DFT results

r²SCAN+rVV10 gives the etch step *AlF + HF(g) → *AlF-F + H (on 1 N) (HF splitting its H-F bond) on AlN(0001) with 3/4 ML F, relative to top-layer Al (at a site with one Al that starts bonded to F at 1.67, N at 1.91, N at 1.93 and N at 1.93 Å, 1.00 nm² cell) (remark: the polar slab has an unscreened field) a ΔZPE for reactant adsorption of 0.07 eV and a ΔZPE of reaction, from isolated reactants to product of 0.12 eV.

r²SCAN+rVV10 predicts that the etch step CCl4(g) → CCl3 (on 1 Sr) + Cl (on 2 Sr), where the CCl3 is held only through its Cl, with no bond from its C to the surface (CCl4 breaking its C-Cl bond) on bare tetragonal SrTiO3(001), SrO-ended (1.21 nm² cell) has a ΔZPE of adsorption before reaction of 0.01 eV.

r²SCAN+rVV10 predicts that the reaction O-H* + In(acac)3 → O-In(acac)2* + Hacac (first ligand exchange) on hydroxylated Al2O3(0001) of the α phase, with 15.3 bridging OH groups per nm² (1.37 nm² supercell) has a zero-point correction to the adsorption energy of the unreacted molecule of 0.00 eV and a ΔZPE (separated reactants → separated products) of 0.01 eV.

r²SCAN+rVV10 gives the reaction O-GaMe2* + Me2NNH2 → O-GaMe(NHNMe2)* + CH4 (co-reactant's ligand exchange; following O-H* + GaMe3 → O-GaMe2* + CH4; the grafted Ga is bonded to one O and one OH of the surface) on α-cristobalite SiO2(101) with 4.9 single silanols per nm² (1.63 nm² cell) (remark: includes a rearrangement of the surface) a zero-point correction to the adsorption energy of the unreacted molecule of 0.04 eV.

r²SCAN+rVV10 gives the ligand transfer F* + CH3OH → OCH3* + HF, which hands OCH3 to a top Li atom (originally bonded to 5 F) on LiF (100) (1.18 nm² surface cell) a ΔZPE of adsorption before reaction of 0.02 eV and a ΔZPE of reaction (separated reactants → separated products) of -0.10 eV.

r²SCAN+rVV10 gives the reaction HfCp(NMe2)3 → Hf(C5H5)(NMe2)2* + NMe2* (dissociative adsorption) on bare Si(100) surface with buckled (asymmetric) dimers ordered p(2×2) (1.18 nm² surface cell) a zero-point correction to E_ads before reaction of 0.08 eV.

r²SCAN+rVV10 gives the etch step (*N)2(*NH)SiF + CHF3(g) → (*N)2SiF2 + *NH(CHF2) (CHF3 breaking the Si-N back bond (to *NH)) on amorphous Si3N4 surface bearing 4.3 fluorine atoms and 4.3 NH groups per square nanometer (reacting Si: initial d(Si-F) = 1.59 Å, d(Si-N) = 1.69, 1.80, 1.84 Å, 1.69 Å bond broken, 1.16 nm² supercell) (remark: one patch of a glass that a learned potential made; one site of one small amorphous model; the surface is metastable, as it has a lower form) a ΔZPE for reactant adsorption of 0.03 eV.